First-principles data

NbAg7 [Fm-3m]
functional: WC
calculated bandgap: 0.00 eV